First-principles data

r2SCAN gives Ti at the (11-21)[1-100] symmetric tilt grain boundary of hcp Ru (solute at the Ru site with the most free volume, 1 atom per 0.84 nm²) (remark: this method missed its lab check) a ΔE<sub>seg</sub> (bulk Ru substitutional reference, negative = exothermic segregation) of -0.43 eV.
RPBE predicts that Mn at the coincidence boundary between Ru (0001) and WC-prototype TaN (0001) terminated by Ta (one solute per 1.01 nm² of interface, lattice-matched at 16:13 surface cells with a 13.9° twist, mismatch strain of 2.2% and 2.2% taken up by TaN) (remark: not checked against measurements; an idealized interface, with no sites tried inside the TaN) has a segregation energy at the preferred site with respect to the substitutional position in bulk Ru (negative = exothermic) of -0.07 eV.
RPBE+D4 gives Co at the coincidence interface of Ru(0001) with two sheets of graphene (solute coverage of one atom per 0.82 nm², surface unit cells matched 13:16, relative rotation 13.9°, -1% and -1% strain on graphene) (remark: not checked against measurements; an idealized interface, with no sites tried inside the graphene) a segregation energy at the preferred site with respect to the substitutional position in bulk Ru (negative = exothermic) of -0.36 eV.
r2SCAN gives molybdenum at the coincidence-lattice interface of ruthenium (0001) with the titanium-terminated (111) face of TiN (on the most loosely packed Ru site, 1.01 nm²/solute, 16:13 matched surface cells, rotated 13.9°, TiN strained by 0.3%/0.3%) (remark: not checked against measurements; an idealized interface, with no sites tried inside the TiN) a ΔE<sub>seg</sub> (bulk Ru substitutional reference, negative = exothermic segregation) of 0.28 eV.
r2SCAN predicts that Ti at the coincidence interface of Ru(0001) with β-Si<sub>3</sub>N<sub>4</sub>(0001) (one solute per 1.58 nm² of interface, lattice-matched at 25:3 surface cells with a 30° twist, mismatch strain of 2.6% and 2.6% taken up by Si<sub>3</sub>N<sub>4</sub>) (remark: not checked against measurements; an idealized interface, with no sites tried inside the Si3N4) has a segregation energy at the preferred site with respect to the substitutional position in bulk Ru (negative = exothermic) of -1.19 eV.
RPBE predicts that Ta at the coincidence interface of Ru(0001) with bcc Ta(110) (one solute atom per 0.76 nm², matched at 6:5 surface cells, rotated by 19.5°, Ta strained by 0.2% and -1.8%) (remark: not checked against measurements; an idealized interface, with no sites tried inside the Ta) has a segregation energy at the preferred site with respect to the substitutional position in bulk Ru (negative = exothermic) of -0.15 eV.
PBEsol predicts that Ta at the coincidence interface of Ru(0001) with Al-terminated α-Al2O3(0001) (one solute per 0.76 nm² of interface, lattice-matched at 3:1 surface cells with a 30° twist, mismatch strain of -1.6% and -1.6% taken up by Al<sub>2</sub>O<sub>3</sub>) (remark: not checked against measurements; an idealized interface, with no sites tried inside the Al2O3; the cell's two interfaces act on each other across the thin layer; a lower structure may exist; a lower, rearranged form isn't counted) has a segregation energy at the preferred site with respect to the substitutional position in bulk Ru (negative = exothermic) of -0.40 eV.
r2SCAN gives Si at the coincidence interface of Ru(0001) with Si-terminated 3C-SiC(111) (substitutional at the Ru site under greatest compression, 0.76 nm² per solute, 4:3 supercell matching, rotation 30°, in-plane strain in SiC of 1.4% and 1.4%) (remark: not checked against measurements; an idealized interface, with no sites tried inside the SiC) a ΔE<sub>seg</sub> (bulk Ru substitutional reference, negative = exothermic segregation) of 0.00 eV.